First-principles data

monoclinic Ru10SiGe in C2/m was studied in DFT (r2SCAN), where its mean distance from Ge to its 12 nearest neighbours equals 2.717 Å and its mean distance from Si to its 12 nearest neighbours equals 2.704 Å.